Hf$_{2}$Sc$_{4}$CuAu [No. 47], superlattice period 1 + 1 by PET-OMat-S (machine-learned potential) → enthalpy of formation -0.24 eV atom⁻¹
Zr$_{4}$Mn$_{3}$Rh [No. 123] by PBEsol+DMFT (remark: doubtful: the result may owe much to the strain of another method's geometry) → highest long-lived on-site d-electron moment in the paramagnetic (PM) phase 2.063 Bohr magnetons, largest instantaneous d-shell moment m$_{inst}$ 2.750 Bohr magnetons
Ru$_{2}$SiGe [No. 164], superlattice period 3 + 3 by DFT-r2SCAN → density 9.647 g/cm³, mean NN distance 2.514 Å, unit-cell edge length a 4.187 Å, cell parameter along the c axis 10.30 Å, mean Si–neighbor distance (8 nearest neighbors) 2.543 Å, mean Ge–neighbor distance (8 nearest neighbors) 2.593 Å
LaCePt$_{8}$ [No. 123], superlattice period 1 + 1 by DFT (LDA) (remark: doubtful) → optical constant n at 589 nm 3.633
In$_{2}$SeS [No. 123], superlattice period 1 + 1 by DFT-PBEsol → bulk modulus 62 GPa
Ba$_{2}$Sr$_{2}$SbBiO [No. 8], superlattice period 2 + 2 by DFT-PBEsol → cell volume per atom 33.2 Å³ per atom
HfBiSb [No. 129], superlattice period 1 + 1 by DFT-HSE06 → electronic density of states near the Fermi level (within about 0.4 eV) 0.261 states/eV per atom, Voigt–Reuss–Hill shear modulus 34.42 GPa, Hill-averaged Young's modulus 91.07 GPa, C$_{11}$ 132.8 GPa, C$_{13}$ 39.74 GPa, C$_{33}$ 163.1 GPa
Hf3N [R-3c] by DFT-PBEsol → electronic density of states near the Fermi level (within about 0.4 eV) 0.661 states/eV per atom